At the r2SCAN+rVV10 level, MoSe2 [C2/m] shows a volume of 21.1 Å³ per atom. At the Boltzmann equation in PET-MAD (on a structure that the potential relaxed and DFT didn't) level, ZrSrB$_2$O$_6$ [R-3] (temperature: 300) shows a mean lattice thermal conductivity at 300 K by the Boltzmann equation in a learned potential of 4.40 W/(m K), a lattice thermal conductivity in its best direction at 300 K by the Boltzmann equation in a learned potential of 4.50 W/(m K), a lattice thermal conductivity in its worst direction at 300 K by the Boltzmann equation in a learned potential of 4.30 W/(m K), a ratio of the best direction's lattice thermal conductivity to the worst's at 300 K by the Boltzmann equation in a learned potential of 1.07, a mean lattice thermal conductivity with one isotope of each element at 300 K by the Boltzmann equation in a learned potential of 4.50 W/(m K) and a mean width of the phonons, as a share of their frequency, at 300 K by the Boltzmann equation in a learned potential of 2.4 %. At the r2SCAN, averaged at 300 K level, strontium zincate [Pnma] shows a mean hole mass of 2.21 mₑ. According to r2SCAN+rVV10, MoTc$_4$ intermetallic [P-3m1] has a volume of 14.5 Å³ per atom. At the PET-OMAD, anharmonic (SCPH), static frequency at 300 K (on a structure that the potential relaxed and DFT didn't) level, Rb2NaBiCl6 [R-3] (temperature: 300) shows a static frequency of the lowest optical mode at Γ at 300 K by SCPH in a learned potential of -10 cm⁻¹. According to r2SCAN, CaNb2O6 [P-3] has a density of 4.46 g/cm³ and a cohesive energy of 6.65 eV/atom. In experiments on CaNb2O6 (orthorhombic, Pbcn), the density is 4.7 g/cm³ (single crystal, directly measured, not X-ray, direct density measurement). At the r2SCAN+rVV10 level, lithium manganese arsenide (LiMnAs) [P4/nmm] shows an electron effective mass of 2.02 electron masses. According to DD-RSH-CAM with spin-orbit coupling, cesium sodium cadmium selenide (CsNaCdSe$_2$) [I-4m2] has a computed band gap of 2.94 eV.